When the reaction RuHF2(g) → RuF2(g) + H(g) is calculated with ωB97M-V//ωB97X-D3(BJ) (remark: not checked against measurements), the ΔE_diss(0 K) is 2.31 eV.